We ran DD-PBE0 on HSE06 geometries on Os on Zr's site in monoclinic ZrO2 in P21/c (charge +2, spin 1, about C1 symmetry, nucleus: O with 1 Os at 2.09 Å, 3 Zr at 2.23 to 2.34 Å and 2 O at 2.38 to 2.39 Å, 2.09 Å from the atom with the most spin) and found that its isotropic hyperfine interaction with the oxygen-17 nucleus is 0.83 MHz, its ¹⁷O anisotropic hfi parameter (A∥ − a)/2 is 3.36 MHz, its ¹⁷O quadrupolar coupling constant CQ is -6.39 MHz and its Voronoi atomic spin population ρ is 0.005 electrons.